PBE+D3(BJ) run on ordered Hf₀.₅Zr₀.₅Se₂ in C2/m, two-dimensional (2D) nanosheet, 1L finished: calculated E_g (direct) = 0.416 eV
rev-vdW-DF2 run on PtP₂SnSe₆ in C2, two-dimensional (2D) nanosheet, 1L finished: VBM depth below vacuum = 5.60 eV
PBEsol run on AlSc₅N₆ in P2/m, neutral missing Sc atom (site 2 of 3), 24 atoms per supercell, pure elements as reference (remark: doubtful) finished: E_f = 9.95 eV
rSCAN run on PtSn₂Hf₂Se₁₀ in P3m1 (remark: doubtful: it includes the strain energy of another functional's geometry) finished: formation energy = -0.87 eV per atom
PBE run on MoNbCN in P6₃mc, (112̄0) face, t_film = 4.4 Å finished: surface energy σ = 2.86 J/m2
LDA run on GeSb₂SeTe₃ in R3m (remark: doubtful: it includes the strain energy of another functional's geometry) finished: formation energy = -0.13 eV per atom
PBEsol run on Rh₃Te₄ in C2/m finished: minimum nearest-neighbour distance = 2.622 Å
PBE run on NaKTe in Pnma, neutral missing Te atom, calculated in a cell of 24 atoms finished: mean outward displacement of first-shell atoms from the defect site = -0.011 Å, displacement d_max of the most displaced host atom = 0.137 Å